* CaMn2Sb2 (P-3m1): r2SCAN+rVV10 and HSE06 highest polar longitudinal frequency 225 cm-1
* HfSe3 (P21/m): r2SCAN+SOC (remark: The undoped crystal's own electrons and holes change the coefficient by 10 μV/K or more up to 10¹⁹ per cm³ at 600 K and up to 10²⁰ at 900 K, and the second set's often at heavier doping and lower temperature too. Those values, of which some even have their sign reversed, hang on the gap, and on giving electrons and holes the same relaxation time. r2SCAN usually makes a gap too narrow. HSE06 gives these bands a gap of 0.79 eV) undoped Seebeck coefficient with scattering by density of states (300 K) 151 μV/K, undoped Seebeck coefficient with scattering by density of states (600 K) -97 μV/K, undoped Seebeck coefficient with scattering by density of states (900 K) -143 μV/K
* Ba2AgTeO6 (I4/m), at 300 K: r2SCAN meta-GGA median free path (heat carriers) 14 nm, median speed (heat carriers) 2.2 km/s, median lifetime (heat carriers) 6.0 ps
* ZnSnP2 (P-4m2): r2SCAN meta-GGA vibrational free energy (50 K) 40 meV/atom, vibrational free energy (100 K) 37 meV/atom, vibrational free energy (200 K) 21 meV/atom, vibrational free energy (298 K) -4 meV/atom, vibrational free energy (600 K) -124 meV/atom, vibrational free energy (1000 K) -341 meV/atom
* PrMnGeO5 (P-1), at 600 K: r2SCAN+U frequency below which heat is carried in 100 nm grains (50%) 68 cm-1, frequency below which heat is carried in 100 nm grains (90%) 327 cm-1
* CoCO3 (Pnma): r2SCAN+U mean phonon frequency (Co) 197 cm-1, mean phonon frequency (C) 1014 cm-1, mean phonon frequency (O) 536 cm-1
* vacancy-ordered double perovskite Cs2PtBr6 (Fm-3m): r2SCAN+rVV10 highest phonon frequency 233 cm-1, highest longitudinal phonon frequency at gamma 233 cm-1, mean phonon frequency 105 cm-1, Debye temperature of the mean phonon frequency 202 K, widest phonon gap 59 cm-1, zero point energy 19.6 meV/atom
* InAl2Sb3 (Cc), at 300 K: r2SCAN+rVV10 frequency below which heat is carried (50%) 30 cm-1, frequency below which heat is carried (90%) 79 cm-1
* Ca2Ge3O8 (C2/m), at 300 K: r2SCAN meta-GGA cubic forces at classical thermal displacements percent of harmonic 13, four phonon percent of heat carrying phonons scattering 6, tunnelling percent of conductivity 6
* Y2O2(O2) (C2/m): HSE06 hybrid DFT electronic permittivity 3.65, refractive index 1.91, birefringence 0.126, reflectance below the gap 0.098, electronic polarisability 8.64 Å³ per formula unit
* Fe(TeO3)F (P21/c), at 300 K: r2SCAN+U median free path (heat carriers) 49 nm, median speed (heat carriers) 2.4 km/s, median lifetime (heat carriers) 16 ps
* K2SrP4O12 (I-4): r2SCAN meta-GGA vibrational free energy (50 K) 89 meV/atom, vibrational free energy (100 K) 87 meV/atom, vibrational free energy (200 K) 77 meV/atom, vibrational free energy (298 K) 60 meV/atom, vibrational free energy (600 K) -22 meV/atom, vibrational free energy (1000 K) -183 meV/atom
* purple plague (AuAl2), Au 4f7/2 core level: HSE06 hybrid DFT binding energy from the Fermi level 84.78 eV
* EuB4O7 (Pmn21), at 600 K: r2SCAN meta-GGA median free path (heat carriers) 9.6 nm, median speed (heat carriers) 3.3 km/s, median lifetime (heat carriers) 5.5 ps
* Sr2ZnP2 (Cmc21), holes: HSE06+SOC highest power factor over relaxation time (300 K) 5.8 ×10¹⁰ W/(m K² s), highest power factor over relaxation time (600 K) 19 ×10¹⁰ W/(m K² s), highest power factor over relaxation time (900 K) 32 ×10¹⁰ W/(m K² s)
* ordered Mg0.5Cd0.5GeP2 (I-4), electrons: r2SCAN+SOC Seebeck coefficient at 300 K (doping 1e+18 per cm³) -544 μV/K, Seebeck coefficient at 300 K (doping 1e+19 per cm³) -348 μV/K, Seebeck coefficient at 300 K (doping 1e+20 per cm³) -167 μV/K, Seebeck coefficient at 300 K (doping 1e+21 per cm³) -61 μV/K
* AgCuCdGeSe4 (I-4), at 300 K: r2SCAN+rVV10 lattice thermal conductivity within one 100 nm grain (a) 0.88 W/(m K), lattice thermal conductivity within one 100 nm grain (b) 0.88 W/(m K), lattice thermal conductivity within one 100 nm grain (c) 0.62 W/(m K)
* Ge2ON2 (Imm2): r2SCAN meta-GGA mean phonon frequency (Ge) 293 cm-1, mean phonon frequency (O) 478 cm-1, mean phonon frequency (N) 624 cm-1
* BaSi6N8 (Imm2), holes: r2SCAN+SOC highest power factor over relaxation time (300 K) 20 ×10¹⁰ W/(m K² s), highest power factor over relaxation time (600 K) 35 ×10¹⁰ W/(m K² s), highest power factor over relaxation time (900 K) 39 ×10¹⁰ W/(m K² s)
* ZrTe (P-6m2), Te 3d core level, reference: NiTe2, in space group 164: r2SCAN meta-GGA binding energy from the Fermi level 573.51 eV, binding energy shift 0.89 eV, initial state part of the shift 0.15 eV, screening part of the shift 0.74 eV
* Hg3(BO3)2 (R-3c): r2SCAN+rVV10 and r2SCAN electron Frohlich coupling 2.76, electron polaron binding 118 meV, electron polaron mass 2.3 m_e, hole Frohlich coupling 4.22, hole polaron binding 186 meV, mean longitudinal polar phonon 42 meV
* ThB6 (Pm-3m), electrons: r2SCAN+SOC (remark: The undoped crystal's own electrons and holes change the coefficient by 10 μV/K or more up to 10²¹ per cm³ at 300 K, up to 10²¹ at 600 K and up to 10²¹ at 900 K, and the second set's often at heavier doping and lower temperature too. Those values hang on the overlap, and on giving electrons and holes the same relaxation time. r2SCAN can close a real gap) Seebeck coefficient at 600 K (doping 1e+18 per cm³) -2 μV/K, Seebeck coefficient at 600 K (doping 1e+19 per cm³) -2 μV/K, Seebeck coefficient at 600 K (doping 1e+20 per cm³) -2 μV/K, Seebeck coefficient at 600 K (doping 1e+21 per cm³) -1 μV/K
* SbO2 (Pna21): r2SCAN meta-GGA (remark: signs depend on the cell's orientation) Pockels coefficient (r51) -1.76 pm/V, Pockels coefficient (r23) 1.27 pm/V, Pockels coefficient (r33) 1.05 pm/V, Pockels coefficient (r42) 0.38 pm/V, Pockels coefficient (r13) -0.13 pm/V
* 3R-NbS2: r2SCAN+rVV10 thermal pressure at 300 K (a) 1.8 MPa/K, thermal pressure at 300 K (b) 1.8 MPa/K, thermal pressure at 300 K (c) 0.63 MPa/K